Computed values

[LAK] ZrHgSe2 [R-3m] (remark: doubtful: it includes the strain energy of another functional's geometry): enthalpy of formation = -1.11 eV/atom
[PET-OMat-S+D3(BJ) (machine-learned potential)] GaAl3PAs3 [P3m1]: enthalpy of formation = -0.41 eV/atom
[r2SCAN meta-GGA] ScNaS2 [R-3m]: enthalpy of formation = -1.76 eV/atom
[RPA@r²SCAN] KInO2 [R3m]: enthalpy of formation = -1.82 eV/atom
[optB88-vdW] TiZrS3Se [Cm] (remark: doubtful: it includes the strain energy of another functional's geometry): enthalpy of formation = -1.64 eV/atom
[PET-OMat-S (machine-learned potential)] TiRhIr2Al8 [P4/mmm]: enthalpy of formation = -0.49 eV/atom
[SCAN] Pb2GeSi9 [P3m1]: enthalpy of formation = 0.25 eV/atom
[r2SCAN meta-GGA] Li3MgLa2Pd4 [C222]: enthalpy of formation = -0.60 eV/atom
[HSE06 hybrid DFT] Ta2Zr5 [I4/mmm]: enthalpy of formation = 0.11 eV/atom
[HSE06 hybrid DFT] BeHgZnTe3 [Imm2]: enthalpy of formation = -0.42 eV/atom
[MACE-MPA-0 (machine-learned potential)] Ag2Cu2TiSe4 [I-42m]: enthalpy of formation = -0.48 eV/atom
[HSE06 hybrid DFT] Rh4S3OCl4 [P3m1] (remark: doubtful: it includes the strain energy of another functional's geometry): enthalpy of formation = -0.70 eV/atom
[PBEsol+D3] LuAs2O4Cl [P4/mmm] (remark: doubtful: it includes the strain energy of another functional's geometry): enthalpy of formation = -1.86 eV/atom
[r2SCAN meta-GGA] CaSn2S3 [I4/mmm]: enthalpy of formation = -1.07 eV/atom
[PET-OMAD-S (machine-learned potential)] KNaMg2As2 [P4mm]: enthalpy of formation = -0.65 eV/atom
[GGA-PBEsol] Cr5Pb [Cmmm] (remark: doubtful): enthalpy of formation = 0.50 eV/atom
[GGA-PBEsol] RbCaAt3 [P6_3/mmc]: enthalpy of formation = -1.50 eV/atom
[PET-OMat-S (machine-learned potential)] Y2VPt3 [R-3m]: enthalpy of formation = -0.94 eV/atom
[rev-vdW-DF2] NbRh2Pt [P4/mmm] (remark: doubtful: it includes the strain energy of another functional's geometry): enthalpy of formation = -0.59 eV/atom
[PET-OMat-S (machine-learned potential)] SnTaGe2 [Pmc21] (remark: doubtful: it relaxed to a cell whose proportions differ from the given one's by over 8%): enthalpy of formation = 0.30 eV/atom
[r2SCAN meta-GGA] CsSrCO3F [P-6m2]: enthalpy of formation = -2.62 eV/atom
[r2SCAN meta-GGA] SrPdO3 [P6_3mc]: enthalpy of formation = -1.60 eV/atom
[optB86b-vdW] AgMgAlTe3 [Cm] (remark: doubtful: it includes the strain energy of another functional's geometry): enthalpy of formation = -0.47 eV/atom
[rev-vdW-DF2] Ir2CdAl [P4/mmm]: enthalpy of formation = -0.29 eV/atom